Computed values

## Ga2CS (space group R3m), (11-20) surface, 3.5 Å film
HSE06@PBE results
computed band gap: 2.34 eV